{"compound": "TiNbVW", "space_group": "F-43m", "system": "-0.75% biaxial strain in the (001) plane", "method": "WC", "electronic density of states near the Fermi level (within about 0.2 eV) [states/eV per atom]": 1.671, "⟨vF⟩ [10⁵ m/s]": 3.822}
{"compound": "Hg1 Mg4 S2 Se3", "space_group": "R3m", "system": "shear strain of +2.4% between the [112̄0] and [0001] directions", "method": "hybrid DFT (HSE06)", "mean NN distance [Å]": 2.514, "distance from selenium to the closest atom in its first coordination shell [Å]": 2.548, "d_max from Se to its first coordination shell [Å]": 2.648}